First-principles data

1. Bi2SnSe4 (Cmcm): DFT-HSE06 computed band gap 0.96 eV
2. RbAlF₄ (Pmmn): DFT-HSE06 computed band gap 9.58 eV
3. Rb3Cd2ZnF9 (P-3m1): DFT-HSE06 computed band gap 5.51 eV
4. K₃Ce₃MnS₈ (R3̄m): DFT-HSE06 computed band gap 0.91 eV